DFT results

## SrZn2As2 (P-3m1, no. 164), Zn-on-As antisite
DD-RSH-CAM results
remark: further charges may be stable
trap level Et − Ev (0/-): 0.79 eV
trap depth Ec − Et (0/-): 0.54 eV
trap level Et − Ev (-/2-): 1.11 eV
trap depth Ec − Et (-/2-): 0.21 eV

## (001) γ-cupric molybdate surface (P-1, no. 2), outermost layer O, subsurface O, Cu, O, O, Mo, Cu, O, O, Mo, 2 O, O and O
r2SCAN results
unoccupied surface-state depth (Ec − Ess): 0.34 eV
azimuthally averaged tensile surface stress: -0.5 N/m

## (10-110) Hf4TaC5 surface (R-3m, no. 166), outermost layer Hf4TaC5, subsurface Hf4TaC5
r2SCAN results
outward relaxation of surface Hf atoms relative to the slab center: -0.07 angstrom
outward relaxation of surface Ta atoms relative to the slab center: -0.24 angstrom

## PdCrO2 (R-3m, no. 166)
r2SCAN results
average volume per atom: 11.2 Å³/atom

## BaZn(CO3)F2 (P6_3/m, no. 176), Li dopant on a Zn site, in the growth that favours it most
r2SCAN with HSE06 band edges results
remark: further charges may be stable
defect formation energy ΔHD,q (q = 0, EF = EV): 1.25 eV
defect formation energy ΔHD,q (q = -1, EF = EV): 2.99 eV

## Ba5Si2As (I4/mcm, no. 140), neutral vacant As site, As-rich
r2SCAN results
remark: Another defect let the crystal relax to a form that is 6 meV per atom lower, so the crystal is unstable at 0 K
formation energy E_f: 3.76 eV

## La2Mg4CoCu (Amm2), (001) surface, ending in La over La and 2 Mg and, on the other side, ending in 2 Mg over Cu
r2SCAN results
avg. surface energy γs: 0.88 J m-2
average tensile surface stress (τ11 + τ22)/2: 0.8 N/m

## Sc3RuC4 (Immm, no. 71), neutral vacant C site, C-rich
r2SCAN results
formation energy E_f: 1.68 eV